Calculations on a (1 0 0)-oriented surface of FeCoNi (I4mm) (6.2 Å thin film) with DFT (PBE) yield a DOS within ~0.2 eV of EF of 1.032 states/eV per atom, a DOS spin polarization near EF of -68.97 % and a maximum atom-resolved spin moment of 2.894 μB. With DFT (PBE), we obtain for neutral V_Al (site 3 of 5) in Al5P2As3 (R3m) (supercell of 70 atoms) a mean radial shift ⟨Δr⟩ of the defect's first neighbours (negative if inward) of 0.038 Å and a maximum displacement of a host atom from its unrelaxed position of 0.177 Å. Calculations on a sheet of Sb2S3 (R-3m) (2 layers) with MACE-MPA-0+D3(BJ) (machine-learned potential) yield an energy of cleavage of 0.3 J m-2. Calculations on L12 AuCu3 with DFT-LDA yield a DOS within ~0.4 eV of EF of 0.293 states/eV per atom. With PBE0@PBE, we obtain for a (0 1 0)-oriented surface of Al2GaP2As (Imm2) (3.9 Å thin film) an electron affinity (EA) of 3.1 eV. Calculations on cubic aluminum nitride (F-43m) with revPBE (remark: doubtful: it includes the strain energy of another functional's geometry) yield a formation energy per atom of -1.2 eV per atom. In experiments on AlN (P63mc), the formation enthalpy is -76.1 kcal/mol (298 K, dissociation pressure). With DFT (PBEsol), we obtain for Mg_Sc in zinc-blende scandium mononitride (Mg doping level: 12.5%) a lattice parameter a of 4.832 Å, a doped-site bond distance d_avg, averaged over the 4 nearest neighbours of 2.129 Å and a relative change in mean atomic volume of -0.428 %. With AM05, we obtain for body-centered cubic gold a DOS within ~0.2 eV of EF of 0.296 states/eV per atom and an average Fermi velocity of 13.60 10⁵ m/s. With DFT (PBEsol), we obtain for neutral V_Ti (site 1 of 4) in Ti2NbCN2 (Amm2) (supercell of 24 atoms) (remark: doubtful: it relaxed to a cell whose proportions differ from the given one's by over 8%) a DOS within ~0.4 eV of EF of 0.331 states/eV per atom. With PBE+D3(BJ), we obtain for a neutral V vacancy in MoVS4 (P-6m2) (24-atom cell) a DOS within ~0.4 eV of EF of 0.297 states/eV per atom, a net spin magnetisation per cell of 0.000 μB and a maximum atom-resolved spin moment of 0.000 μB. With WC, we obtain for the (010) surface of ZrMoP2 (Imm2) (6.8 Å film) a DOS within ~0.2 eV of EF of 0.676 states/eV per atom. Calculations on Se_Sb in KHgSb (P6_3/mmc) (Se doping level: 12.5%) with DFT (PBEsol) yield a lattice parameter a of 4.812 Å, a doped-site bond distance d_avg, averaged over the 3 nearest neighbours of 2.794 Å and a relative change in mean atomic volume of -1.453 %.